First-principles data

crystal & symmetry & functional & permittivity at 633 nm (ε1) & permittivity at 633 nm (ε2) \\
\hline
Mg$_{8}$PdAu$_{2}$ & Immm, No. 71 & r²SCAN & -6.7 & 14 \\